{"compound": "vitreous HfSiO₄", "system": "reaction Si-O + HCl → Si-Cl + H-O of one molecule with one Si-O bond, at one 1.61 Å bond picked for a low transition state, with the attacked Si bonded to 4 O, and the leaving O to 1 Si and 1 Hf at an angle of 109° to the bond", "method": "r2SCAN+rVV10", "remark": "this method missed its lab check on reaction energies; a learned potential made the glass; other bonds change too; the search is unsure in glasses with a metal; the molecule splits at another bond first; the attacked bond doesn't fully break", "E(product) − E(empty glass) − E(free molecule) [eV]": -0.01}